A freestanding sheet of Sn2S3Se (Pm, monoclinic) (2 layers thick) was studied in MACE-MPA-0+D3(BJ) (machine-learned potential), where its cleavage energy equals 0.4 J m⁻².